formula; symmetry; theory; density [g/cm³]; cohesive energy [eV/atom]
Sr5Fe6O8N4; C2, No. 5; DFT-r2SCAN; 4.42; 5.07